Computed values

Crystal; Symmetry; System; Theory; Remark; Result; expt.
CoZnO2; P3m1; -; PW91; not the ground state; maximum local spin moment 2.479 μB; -
Co6 In16 Rh1 Zr6; Fm-3m, #225; -; PBE; -; maximum local spin moment 0.000 μB; -
F12 Mn1 Sb2; -; nanosheet, in-plane uniaxial ε = +1.5%, ⊥ shortest lattice translation; PBEsol; -; "maximum local spin moment 4.143 μB; total energy per atom referenced to zero strain 0.332 meV atom⁻¹; uniaxial stress as force per unit width (positive for tension) 0.400 N/m"; -
Mn1 O3 Zr1; R-3, #148; -; PBEsol; -; maximum local spin moment 4.283 μB; -
Li2FeCl4; Cmmm; -; PBEsol+U; -; maximum local spin moment 3.744 μB; -
Cr1 K1 La1 O4; Cmmm, #65; antiferromagnetic order between adjacent (001) planes; PBEsol; -; maximum local spin moment 1.895 μB; -
Cs6MnGe2O8; P-1; -; r²SCAN; -; maximum local spin moment 4.450 μB; -
cubic perovskite KMnF3; Pm-3m; -; PBEsol; -; maximum local spin moment 4.389 μB; ordered moment = 5 μB (perovskite, for Mn)